First-principles data

1. a Ge dangling bond (backed by three O) near the interface of nitrided GeO2 on Ge(001), 5.1 Å into the amorphous GeO2 from interface 1, total charge 0, reaction: Ge• + H2O → Ge-OH + H: HISS (remark: one path at one site in one model; the released atom ends up bonded, not free; an end point may not be fully relaxed; not checked against measurements) EIS − E(DB⁰) − E(H2O, gas) -0.15 eV
2. threefold-coordinated C with one dangling bond and three C neighbours, near the SiO2/diamond(111) interface, 0.7 Å into the diamond from interface 1, total charge 0, reaction: C• + H2O → C-OH + H: LC-ωPBE (remark: one path at one site in one model; not checked against measurements) EIS − E(DB⁰) − E(H2O, gas) -0.02 eV, apparent reaction barrier measured from the isolated neutral dangling bond and gaseous H2O 3.47 eV, EFS − E(DB⁰) − E(H2O, gas) 2.37 eV